Simulation summary

Formula & Space group & Method & Formation energy per atom [eV atom⁻¹] \\
\hline
RbS$_{6}$Tl$_{3}$U$_{2}$ & C2/m & r²SCAN+rVV10 & -1.25 \\
Br$_{5}$CdInSr & C2/c & r²SCAN+rVV10 & -1.40 \\
monoclinic Br6KRb5 & C2/m, #12 & r²SCAN+rVV10 & -1.98 \\
Ba$_{6}$NPSb$_{2}$ & P2$_{1}$/c & r²SCAN+rVV10 & -1.14 \\
LiPmGeO4 & Pbcn & r2SCAN meta-GGA & -2.70 \\
HfNa$_{2}$SSe$_{2}$ & C2/m & r2SCAN meta-GGA & -1.59 \\
VSe2 & R-3m & r²SCAN+rVV10 & -0.84 \\
CrMnTi & Imma & r2SCAN meta-GGA & -0.01 \\